First-principles data

short-circuited W(110)/Pca2_1-HfO2(001)/W(110) heterostructure, 8 cation planes thick, bcc W strained to fit the film, abrupt single-domain model, polarization counted from cubic fluorite, polarized from bottom to top, with one O moved from the film's outermost layer into the electrode at the bottom interface, one per 79 Å², neutral cell, planes counted from the interface that the polarization points away from / r²SCAN+rVV10 (remark: not checked against measurements) / mean cation Bader charge in cation plane 1 2.38 e / mean cation Bader charge in cation plane 2 2.65 e / mean cation Bader charge in cation plane 3 2.65 e / mean cation Bader charge in cation plane 4 2.65 e / mean cation Bader charge in cation plane 5 2.65 e / mean cation Bader charge in cation plane 6 2.66 e
w-Al0.67Sc0.33N(0001) capacitor (Pt(111) electrodes, shorted, V = 0), 8 cation planes thick, ordered alloy with zigzag chains of the rarer cation, fcc Pt strained to fit the film, single domain, with 1/3 F added for each outermost cation at its top interface, polarized toward the top interface, planes counted from the interface that the polarization points away from / r²SCAN+rVV10 (remark: not checked against measurements) / mean cation Bader charge in cation plane 1 2.23 e / mean cation Bader charge in cation plane 2 2.23 e / mean cation Bader charge in cation plane 3 2.23 e / mean cation Bader charge in cation plane 4 2.23 e / mean cation Bader charge in cation plane 5 2.23 e / mean cation Bader charge in cation plane 6 2.23 e
a shorted capacitor of tetragonal (P4mm) PbTiO3 (001) between Rh(001) electrodes, 16 cation planes thick, ending in TiO2 below and PbO above, fcc Rh strained to fit the film, abrupt single-domain model, polarized toward the top interface, planes counted from the interface that the polarization points away from / r²SCAN+rVV10 (remark: not checked against measurements) / mean cation Bader charge in cation plane 1 2.21 e / mean cation Bader charge in cation plane 2 1.43 e / mean cation Bader charge in cation plane 3 2.29 e / mean cation Bader charge in cation plane 4 1.43 e / mean cation Bader charge in cation plane 5 2.29 e / mean cation Bader charge in cation plane 6 1.43 e